DFT results

| formula | case | method | change in the cell's outward dipole (after the step, with any gaseous product gone, from the surface before the step) [e Å] |
|---|---|---|---|
| pristine (111) facet of bixbyite-phase In₂O₃ | etch step *In + *OH + HCl(g) → *In-Cl + H2O(g) (HCl turning OH into H2O; once the site has reacted with 1 HCl), supercell cross-section 1.78 nm² | r2SCAN+rVV10 | -0.25 |